Calculated properties

IrSn2, (311)-oriented slab, ~8 Å thick, outermost Sn replaced by Ga by BEEF-vdW → work function 4.7 eV
LaFe2PN (space group Cmcm), (100) face, film 5.6 angstroms in thickness by PBEsol → work function 3.8 eV
Zr2PtGe, (010) film, about 8 Å thick (on the ordered crystal's own axes), with Pd for the outermost Pt by PBEsol → work function 3.8 eV
Cr2TaNbC4 (space group R-3m), (11-20) face, film 4.6 angstroms in thickness by r2SCAN → work function 4.4 eV
MgNi4Ga3 (space group R-3m), (10-10) surface, 3.6 Å film by PBEsol → work function 4.0 eV
LaCoSb2 (space group P4/nmm), (100) face, film 6.5 angstroms in thickness by r2SCAN → work function 4.0 eV
NaCdAs (space group Pnma), (001) face, film 16.0 angstroms in thickness by LDA → work function 3.3 eV
BaAu2 (space group I41/amd), (110) surface, 4.7 Å film by PBEsol → work function 2.9 eV
Ti2RhNiSb2 (space group R3m), (11-20) surface, 10.5 Å film by PBEsol → work function 4.4 eV
Rh2Ni3, (001)-oriented slab, roughly 13 Å in thickness, a {110} face of the cubic parent, outermost nickel substituted with platinum by r2SCAN (remark: doubtful) → work function 5.5 eV
Pt5Ge2 (space group C2/c), (110) face, film 9.9 angstroms in thickness by HSE06 → work function 5.3 eV
TiNbMoAl (space group P4mm), (110) face, film 4.6 angstroms in thickness by HSE06 → work function 4.9 eV
Fe3Al (space group P6_3/mmc), (10-11) face, film 9.0 angstroms in thickness by r2SCAN → work function 4.1 eV
Ta5Pt (space group Cmmm), (100) face, film 10.0 angstroms in thickness by PBEsol → work function 4.0 eV
Sc4GaAlN2 (space group P-6m2), (11-20) face, film 6.4 angstroms in thickness by r2SCAN → work function 2.9 eV
Cu8Si (space group I4/mmm), (100) face, film 3.8 angstroms in thickness by HSE06 → work function 4.0 eV
Pd2CuAl3 (space group P-3m1), (11-20) face, film 8.5 angstroms in thickness by r2SCAN → work function 4.8 eV
PtCuZn3 (space group C2/c), (001) face, film 8.7 angstroms in thickness by r2SCAN → work function 4.8 eV
LaRuCoB2 (space group I-4m2), (100) face, film 9.4 angstroms in thickness by HSE06 → work function 4.0 eV
SrAg4Ge2 (space group Cmmm), (100) face, film 4.4 angstroms in thickness by HSE06 → work function 3.4 eV
YScCu2 (space group P4/mmm), (110) face, film 7.0 angstroms in thickness by PBEsol → work function 3.3 eV
Co2GaGe2 (space group P-3m1), (0001) face, film 18.9 angstroms in thickness by r²SCAN+rVV10 → work function 4.8 eV
Zr3Fe2Rh (space group P4/mmm), (101) face, film 12.0 angstroms in thickness by vdW-DF-cx → work function 3.1 eV
MoB, (100)-oriented slab, ~8 Å thick, outermost Mo replaced by Ta by optB86b-vdW → work function 4.8 eV
YPt2Al (space group R-3m), (11-20) face, film 6.5 angstroms in thickness by r²SCAN+D3(BJ)+SOC → work function 4.1 eV
Nb3W2Mo (space group P4mm), (110) face, film 9.0 angstroms in thickness by optB88-vdW → work function 4.2 eV
CaPd2In7 (space group I4/mmm), (100) face, film 4.6 angstroms in thickness by HSE12 → work function 3.9 eV
MgMnP (space group P4/nmm), (100) face, film 5.6 angstroms in thickness by r2SCAN → work function 4.2 eV
HfAu5Zn4 (space group P4/mmm), (110) face, film 6.6 angstroms in thickness by r2SCAN → work function 4.5 eV
V2Rh3 (space group Immm), (110) face, film 4.3 angstroms in thickness by r2SCAN → work function 4.7 eV
Co3PdNi2 (space group P4/mmm), (110) face, film 3.5 angstroms in thickness by HISS (remark: doubtful: the cells may be in different spin or electronic states, so their differences needn't come from the stated change) → work function 4.3 eV
Ta4WRu, (110)-oriented slab, ~9 Å thick, outermost Ru replaced by Fe by r2SCAN → work function 4.6 eV